HSE06 predicts that interstitial manganese complexed with gallium on a lattice site in diamond cubic silicon (charge +1, spin 5/2, about C3v symmetry, nucleus: Si with 4 Si at 2.34 to 2.42 Å and 1 Mn at 2.52 Å, 2.52 Å from the atom with the most spin, mean of 3 alike) (remark: the isotropic part lacks core polarization) has a ²⁹Si HFC Axx (principal value of smallest magnitude) of 3.15 MHz, a ²⁹Si principal hyperfine coupling constant (intermediate in magnitude) of 3.16 MHz and a ²⁹Si principal hyperfine coupling constant of largest magnitude of 5.56 MHz.
HSE06 predicts that a substitutional nitrogen impurity at the oxygen site complexed with a substitutional lanthanum impurity at the zirconium site in zircon-type ZrSiO4 (charge +1, spin 1/2, about C1 symmetry, nucleus: Si with 3 O at 1.59 to 1.60 Å and 1 N at 1.81 Å, 1.81 Å from the atom with the most spin) (remark: a lower, rearranged state exists; the isotropic part lacks core polarization) has a ²⁹Si HFC Axx (principal value of smallest magnitude) of 1.40 MHz, a ²⁹Si principal hyperfine coupling constant (intermediate in magnitude) of 9.98 MHz and a ²⁹Si principal hyperfine coupling constant of largest magnitude of 10.3 MHz.
HSE06 gives a substitutional sulfur impurity at the carbon site complexed with a substitutional nitrogen impurity at the carbon site in 4H-silicon carbide (4H polytype, charge 0, spin 1/2, on the hexagonal site of C and the quasi-cubic site of C, about Cs symmetry, nucleus: Si with 4 C at 1.88 to 1.90 Å, 2.75 Å from the atom with the most spin) (remark: probably depends on the cell's size; rough, as it's sensitive to the k-mesh; the isotropic part lacks core polarization) a ²⁹Si HFC Axx (principal value of smallest magnitude) of -23.9 MHz, a ²⁹Si principal hyperfine coupling constant (intermediate in magnitude) of -24.0 MHz and a ²⁹Si principal hyperfine coupling constant of largest magnitude of -29.4 MHz.
HSE06 gives a substitutional boron impurity at the silicon site complexed with a substitutional aluminum impurity at the silicon site in sinoite (disilicon dinitride oxide) (charge -1, spin 1/2, about C1 symmetry, nucleus: Si with 1 O at 1.61 Å and 3 N at 1.74 Å, 4.0 Å from the atom with the most spin) (remark: the isotropic part lacks core polarization) a ²⁹Si HFC Axx (principal value of smallest magnitude) of -3.98 MHz, a ²⁹Si principal hyperfine coupling constant (intermediate in magnitude) of -4.09 MHz and a ²⁹Si principal hyperfine coupling constant of largest magnitude of -6.86 MHz.
HSE06 predicts that silicon on the nitrogen site complexed with a substitutional hafnium impurity at the silicon site in beta-silicon nitride (charge -2, spin 1/2, on the N site with 3 Si at a mean 1.74 Å, about C1 symmetry, nucleus: Si with 3 N at 1.78 to 1.83 Å and 1 Si at 2.39 Å, 2.39 Å from the atom with the most spin) (remark: the isotropic part lacks core polarization) has a ²⁹Si HFC Axx (principal value of smallest magnitude) of -13.6 MHz, a ²⁹Si principal hyperfine coupling constant (intermediate in magnitude) of 27.2 MHz and a ²⁹Si principal hyperfine coupling constant of largest magnitude of 32.5 MHz.
HSE06 predicts that Cd on Si's site in alpha-quartz SiO2 in P3221 (charge -1, spin 1/2, about C1 symmetry, nucleus: Si with 4 O at 1.57 to 1.64 Å, 4.13 Å from the atom with the most spin) (remark: the isotropic part lacks core polarization) has a ²⁹Si HFC Axx (principal value of smallest magnitude) of 0.37 MHz, a ²⁹Si principal hyperfine coupling constant (intermediate in magnitude) of 1.08 MHz and a ²⁹Si principal hyperfine coupling constant of largest magnitude of 1.38 MHz.